Computed values

Compound & Symmetry & System & Method & Electronic DOS in a window of about ±0.4 eV centered on the Fermi energy [states/eV per atom] \\
\hline
NbMoTe4 & P-6m2, hexagonal & point defect V(Te)^{×} (next to 3 Nb), 24-atom cell & rev-vdW-DF2 & 0.287 \\